DFT results

[HSE06 on r2SCAN geometries] amorphous InGaZnO4, In atom (bonded to 5 O at 2.10 to 2.20 Å), defect-free, quenched sample 2 (remark: such values missed their lab check, which had only other elements; a learned potential made the glass): quadrupole coupling C_Q of ¹¹⁵In = 199 MHz